rev-vdW-DF2 gives the reaction CH3OH* → CH3* + OH* on Ru(10-15) precovered with 2.4 Me-amd per nm² (1.69 nm² cell, Me-amd: N,N'-dimethylacetamidinate) (remark: this method missed its lab check on clean surfaces' barriers; the clean surface was searched harder than the layer; the clean surface's cell may differ in width) a ΔETS relative to the clean surface (gas-phase reference for both) of 0.61 eV.
HSE06 gives a pair made of nitrogen substituting for oxygen and arsenic substituting for germanium (N_O–As_Ge) in argutite (GeO₂) (charge +1, spin 1/2, about Cs symmetry, nucleus: O with 3 Ge at 1.87 to 1.92 Å, 2.68 Å from the atom with the most spin, mean of 2 alike) an oxygen-17 hyperfine interaction tensor eigenvalue closest to zero of 0.76 MHz, a principal component of A(¹⁷O) with the second-largest magnitude of 1.10 MHz, a ¹⁷O HFC principal value Aii (greatest in magnitude) of -6.60 MHz and a core correction A1c to the ¹⁷O Fermi-contact hyperfine coupling of 1.63 MHz.
HSE06 predicts that a pair made of scandium substituting for aluminum and oxygen substituting for nitrogen (Sc_Al–O_N) in wurtzite AlN (charge 0, spin 1/2, about C1 symmetry, nucleus: Al with 4 N at 1.87 to 1.90 Å, 5.31 Å from the atom with the most spin) has an aluminum-27 nuclear quadrupole coupling eQV_zz/h of 2.14 MHz, an asymmetry of the EFG tensor of 0.55, a spin-up minus spin-down electron count in the atom's Voronoi cell of 0.010 electrons, a s-projected spin magnetization within the atom's PAW sphere of 0.003 electrons, a p-orbital spin population in the atom's PAW sphere of 0.003 electrons and an integrated d spin density inside the atomic PAW sphere of 0.001 electrons.
r2SCAN+rVV10 predicts that sphalerite-type Al₀.₇₅Sc₀.₂₅N with Ca and Hf occupying 8.33% and 8.33% of the cation sublattice, respectively (relaxed lattice parameters and positions (zero stress), one Al₂₈Sc₁₂Hf₄Ca₄N₄₈ SQS, no configurational averaging) (remark: not checked against measurements) has a ΔE vs. wurtzite (B4) of 127.8 meV per formula unit.